| formula | symmetry | case | method | remark | result |
|---|---|---|---|---|---|
| reconstructed F-terminated a-Al2O3 surface | - | one impact of a neutral 5 eV H atom, 0° off-normal, 0 K slab, initial line of flight 1.32 Å from F (0.7 Å above z = 0) and 1.45 Å from Al (0.5 Å below), depth z positive into the slab from the outermost host atom | r2SCAN molecular dynamics | one trajectory, not a mean; a learned potential made the glass | projectile's kinetic energy 0.3 fs into the simulation 5.01 eV; projectile's kinetic energy 2.3 fs into the simulation 5.00 eV; projectile's kinetic energy 4.4 fs into the simulation 4.88 eV; projectile's kinetic energy 6.4 fs into the simulation 4.55 eV; projectile's kinetic energy 8.6 fs into the simulation 4.14 eV; projectile's kinetic energy 10.8 fs into the simulation 3.47 eV |
| zincblende AlAs | #216 | aluminum vacancy (V_Al), spin magnetic moments of 2 and 1 μB in charge states -1 and -2, respectively | DD-r2SCAN | the spin is unsure | (-1/-2) CTL above the VBM 1.17 eV; (-1/-2) CTL below the CBM 1.18 eV |
| C | Fd-3m | B on C's site next to Si on C's site, charge 0, spin 1/2, about C3v symmetry, nucleus: C with 4 C at 1.53 to 1.55 Å, 2.31 Å from the atom with the most spin, mean of 3 alike | DD-PBE0 on HSE06 geometries | - | ¹³C isotropic hyperfine parameter a_iso 23.3 MHz; ¹³C anisotropic hyperfine parameter b (A∥ = a + 2b) 5.89 MHz; integrated spin magnetization in the atom's Voronoi volume 0.043 electrons |
| alpha-quartz SiO2 | - | complex of carbon incorporated on the oxygen sublattice and fluorine incorporated on the oxygen sublattice (C_O–F_O), spin magnetic moments of 1 and 0 μB in charge states 0 and -1, respectively | r2SCAN | such values missed their lab check | structural relaxation energy of the q = 0 state from the atomic positions of the q = -1 state 1.14 eV; Huang–Rhys factor S for relaxation in charge state 0 from the geometry of charge state -1 19; effective phonon energy ħΩ in charge state 0, along the 0/-1 configuration coordinate 50 meV; structural relaxation energy of the q = -1 state from the atomic positions of the q = 0 state 1.17 eV; Huang–Rhys factor S for relaxation in charge state -1 from the geometry of charge state 0 18; effective phonon energy ħΩ in charge state -1, along the 0/-1 configuration coordinate 54 meV |
| solid C20H44Cl2N4Si2 (SMILES CC(C)(C)N1CCN(C(C)(C)C)[Si]1(Cl)[Si]1(Cl)N(C(C)(C)C)CCN1C(C)(C)C) | - | molecular crystal, space group P21/c, 4 formula units per primitive cell | rev-vdW-DF2 | - | density 1.220 g/cc; lattice parameter along the unique axis 16.704 angstrom |
| 3C-SiC | F-43m | interstitial C, net spin 0 μB at charge +2 and 1 μB at charge +1 | DD-r2SCAN + one-dimensional multiphonon theory with HSE06 coupling | a lower electronic state was found; such values missed their lab check badly, and real capture can be far faster | direct multiphonon-emission cross section for valence-band hole capture at 300 K, q = +1 1.1e-19 cm² |
| amorphous In-Zn oxide (In:Zn = 2:1) | - | O atom (bonded to 4 In; 3.67 Å from the defect) at interstitial H (charge -1; as a hydroxyl; nearest metals In at 2.4 Å, In at 2.7 Å, In at 2.7 Å, In at 3.3 Å and In at 3.4 Å) | LAK on r2SCAN geometries | such values missed their lab check; a learned potential made the glass; it may ionize in a larger cell; metals trap two of the electrons, and in HSE06 such forms are almost never as stable as charge +1 | nuclear quadrupole coupling constant C_Q of ¹⁷O -1.80 MHz |
| HfO2(001) (monoclinic, aminated, 3.8 bridging NH2 + 3.8 bridging OH per nm²) | - | N atom (bonded to 2 H and N; accepting an H bond from N, donating an H bond to O) of intact adsorbed N2H4, surface concentration Γ = 0.95 nm⁻² | HSE06 ΔSCF on r2SCAN+rVV10 geometries | its lab check passed, but had no case like this; the surface is metastable, as it has a lower form | EB(N 1s) (adsorbate-free surface E_vac = 0, calibrated to one experimental line) 405.10 eV |
| gaseous NiF(acac) | - | name: (acetylacetonato)fluoronickel | G0W0@ωB97X-D3(BJ)//ωB97X-D3(BJ) | not checked against measurements | EB of occupied level 7 (numbered from the HOMO, degenerate levels grouped) 11.6 eV; EB of occupied level 8 (numbered from the HOMO, degenerate levels grouped) 12.1 eV; EB of occupied level 9 (numbered from the HOMO, degenerate levels grouped) 12.2 eV; EB of occupied level 10 (numbered from the HOMO, degenerate levels grouped) 12.3 eV; EB of occupied level 11 (numbered from the HOMO, degenerate levels grouped) 12.4 eV; EB of occupied level 12 (numbered from the HOMO, degenerate levels grouped) 12.4 eV |
| 2H-WSe2 | - | complex of nitrogen incorporated on the selenium sublattice and niobium incorporated on the tungsten sublattice (N_Se–Nb_W), 2H polytype, at the measured lattice, charge -1, Cs symmetry, local vibrational mode: the highest of 3 | PBEsol | - | harm. freq. 586 cm-1 |
| amorphous gallium zinc oxide with an atomic Ga:Zn ratio of 1:1 | - | O atom (bonded to 1 Ga and 3 Zn; 3.06 Å from the defect) at an O vacancy (charge +2; the missing O was bonded to 4 Zn; nearest metals Zn at 1.8 Å, Zn at 2.1 Å, Zn at 2.4 Å, Zn at 2.5 Å and Ga at 3.0 Å) | r2SCAN | such values missed their lab check; a learned potential made the glass | nuclear quadrupole coupling constant C_Q of ¹⁷O -3.78 MHz; quadrupole asymmetry parameter η 0.41 |
| Mo(CH2CHCH2)Cp(CO)2 adsorbed on Mo(110) precovered with 11.4 O per nm² | - | 1.75 nm² surface supercell | RPBE//rev-vdW-DF2 | the same calculation in rev-vdW-DF2 missed its lab check on clean surfaces; the layer rearranges into a higher form than its reference, and a lower one may exist; the layer has a lower arrangement that the search missed | adsorption energy, with more negative values meaning stronger binding 1.85 eV |
| reaction Ni(tmeda)* → Ni* + tmeda* on Al-terminated Ni2Al3(10-11) | - | tmeda: tetramethylethylenediamine | optB88-vdW//rev-vdW-DF2 | the same calculation in rev-vdW-DF2 missed its lab check; the surface itself rearranges | transition-state energy relative to the adsorbed reactant 1.35 eV |
| gaseous SiH3(Me-amd) | - | name: (N,N'-dimethylacetamidinato)silane | binary-encounter-Bethe (BEB) theory on G0W0 levels//ωB97X-D3(BJ) | this method missed its lab check | maximum total electron-impact ionization cross section 20.1 Å² |
| HfZrO4 | #7 | complex of aluminum incorporated on the hafnium sublattice and tungsten incorporated on the hafnium sublattice (Al_Hf–W_Hf), polar orthorhombic phase, Hf and Zr in alternate (001) planes, charge -1, spin 1, about C1 symmetry, nucleus: Zr with 7 O at 2.09 to 2.29 Å, 3.38 Å from the atom with the most spin | PBEsol on HSE06 geometries | - | integrated spin magnetization in the atom's Voronoi volume 0.013 electrons |
| Ge(100)(2×1) with two H atoms per dimer (one on each Ge) | - | etch step (*Ge)2(*GeH)GeCl + HCl(g) → (*Ge)(*GeH)GeCl2 + *GeH (HCl breaking the Ge-Ge back bond), 1.28 nm² supercell | HSE06-D3(BJ)//r2SCAN+rVV10 with a ωB97M-V cluster correction | not checked against measurements | initial-state adsorption energy Ead (negative for binding) -0.28 eV; ΔE (separated reactants → product) 0.17 eV |
| the reaction SiH4* → SiH3* + H* on Si-terminated tetragonal MoSi2(112) precovered with 6.5 Br per nm² | - | 1.24 nm² cell | r2SCAN+rVV10//rev-vdW-DF2 | not checked against measurements; the surface itself rearranges; the layer rearranges into a higher form than its reference, and a lower one may exist; the layer has a lower arrangement that the search missed | surface reaction energy ΔE, each adsorbate in its own cell -0.09 eV |
| Cu(hfac)(vtms) adsorbed on Al-terminated θ-CuAl2(001) precovered with 5.5 C2H5 per nm² | - | 1.83 nm² cell, hfac: hexafluoroacetylacetonate, vtms: vinyltrimethylsilane, SiC5H12 | optB88-vdW//rev-vdW-DF2 | the same calculation in rev-vdW-DF2 missed its lab check on clean surfaces; the surface itself rearranges; it may split as it lands | adsorption energy, with more negative values meaning stronger binding -1.22 eV |
| TaN | #187 | vacancy-mediated migration of lithium, occupying the Ta lattice site, associated with a missing Ta atom | RPBE on r2SCAN geometries | not checked against measurements; a structure wasn't relaxed in its final electronic state | solute–vacancy binding energy (positive = attractive) 0.75 eV |
| GaN(0001) covered with ¾ F per top-layer Ga | - | recoil ejection of N from the surface, momentum imparted along the outward normal to N lying 2.34 Å below the uppermost atom and held to the surface by 4 N-Ga bonds, 1.05 nm² surface cell at 0 K | r2SCAN molecular dynamics | not checked against measurements | estimated outward translational energy of the desorbed N atom after a recoil of 11.44 eV 0.44 eV; estimated outward translational energy of the desorbed N atom after a recoil of 12.48 eV 1.74 eV |
| RuO(EtCp) adsorbed on Ru(10-15) precovered with 11.8 O per nm² | - | 1.35 nm² cell | optB88-vdW//rev-vdW-DF2 | the same calculation in rev-vdW-DF2 missed its lab check on clean surfaces; the layer rearranges into a higher form than its reference, and a lower one may exist; an adsorbate's ring lies on the surface, and has nearly left its metal; the search may have missed a lower arrangement of the layer; it binds differently on the clean surface | coverage-induced change in adsorption energy from the clean surface (positive if weaker) 2.54 eV |
| rocksalt MgO | - | complex of titanium incorporated on the magnesium sublattice and an oxygen vacancy (Ti_Mg–V_O), charge 0, spin 1, about C4v symmetry, nucleus: Mg with 6 O at 2.09 to 2.11 Å, 3.07 Å from the atom with the most spin, mean of 4 alike | DD-PBE0 on HSE06 geometries | the isotropic part lacks core polarization | A_iso(²⁵Mg) -0.28 MHz; b(²⁵Mg) = (A∥ − a)/2 -0.14 MHz |
| bare W(110) | - | C atom (bonded to H, 2 C and Ru; C-C 1.44 to 1.51 Å, C-Ru 2.15 Å; one of 2 alike) of intact adsorbed (benzene)(1,3-cyclohexadiene)ruthenium, coverage 0.88 per nm² | PBEsol ΔSCF on r2SCAN+rVV10 geometries | its lab check passed, but had no case like this; partly dissociated, with a bond stretched by over 18% | C 1s binding energy (referenced to the Fermi level, calibrated to one measured line) 284.00 eV |
| aqueous cleavage of the Si-O bond of Si(OH)2-O in the ring Si(OH)2O(SiH2O)3 (a cluster model of SiO2) by two HF | - | associative route in 1 M pre-associated etchant with 3 extra explicit solvent waters | ωB97M-V/C-PCM//B3LYP-D4 | this method missed its lab check | Gibbs free energy barrier at 25 °C (largest rise from the reactants or any preceding minimum) 63.4 kJ mol⁻¹; log₁₀(k_TST/s⁻¹) per bond (25 °C, [preassociated etchant] = 1 M) 1.7 |
| bulk solid CdF2 | Fm-3m | etch reaction CdF2(s) + HI(g) → CdFI(g) + HF(g) | r2SCAN+rVV10 | - | overall reaction energy per removed atom 2.03 eV |
| shorted capacitor of wurtzite Al0.67Sc0.33N (0001) on Al(111) and under Ru(0001) | - | 8 cation planes thick, ordered alloy with zigzag chains of the rarer cation, fcc Al and hcp Ru strained to fit the film, abrupt single-domain model | r2SCAN+rVV10 | not checked against measurements; an electrode reconstructed; such voltages were far off in lab checks, mostly with the wrong sign | (φn^top − φn^bottom)/e at zero displacement field 0.51 V |
| gaseous AlH2(NEt2) | - | name: (diethylamido)dihydridoaluminium | binary-encounter-Bethe (BEB) theory on G0W0 levels//ωB97X-D3(BJ) | this method missed its lab check | maximum total electron-impact ionization cross section 18.2 Å² |
| an O vacancy near the interface of SiO2 on Si0.75Ge0.25(110) strained to Si | - | 3.4 Å into the amorphous SiO2 from interface 2, at a site bonded to 2 Si | r2SCAN | one site in one model; the carrier is trapped on other atoms nearby; its rebonding leaves an atom further out short of a bond; the same calculation in HSE06 missed its lab check | Hubbard U of the defect level, U_eff, with q = +1 as the middle charge state -1.21 eV |
| water attack facilitated by NH3(aq) on the SiN_x model cluster Si(NH2)(OH)2-N(SiH3)2 with rupture of the Si–N bond | - | with 3 extra explicit water molecules and 1 M etchant, via an associative route | ωB97M-V/C-PCM//B3LYP-D4 | this method missed its lab check; the change with temperature is unreliable; ωB97M-V's Si-N barriers are far below those from measured etch rates | log10 of the pseudo-first-order Eyring rate constant per bond in s⁻¹ at 80 °C and 1 mol/L etchant -0.1 |
| amorphous gallium zinc oxide with an atomic Ga:Zn ratio of 2:1 | - | O atom (bonded to 3 Ga; 3.81 Å from the defect) at an O vacancy (charge +2; the missing O was bonded to 2 Ga and 1 Zn; nearest metals Zn at 2.2 Å, Ga at 2.9 Å, Ga at 3.4 Å, Ga at 3.4 Å and Zn at 3.4 Å) | r2SCAN | such values missed their lab check; a learned potential made the glass; includes a lasting rearrangement of the glass | nuclear quadrupole coupling constant C_Q of ¹⁷O 4.91 MHz; quadrupole asymmetry parameter η 0.61 |
| Sr,Nb:HfO2, orthorhombic Pbcn, 3.12% Sr + 6.25% Nb on cation sites | - | fully relaxed, single Hf29Nb2SrO64 SQS | r2SCAN | not checked against measurements | E − E_Pca2_1 15.9 meV per formula unit |
| Si replacing C near the SiO2/4H-SiC interfaces on both polar faces (model 3) | - | within the 4H-SiC layer, 0.7 Å from its Si-polar (0001) face adjoining SiO2 at interface 1, site bonded to 4 Si | HSE06 | one site in one model | total spin magnetization in charge state 0 0.00 Bohr magnetons; shortest interatomic distance from the Si atom to a bonded neighbour, O, charge state 0 1.648 angstrom; IAO atomic charge of Si for the defect in charge state 0 1.06 e |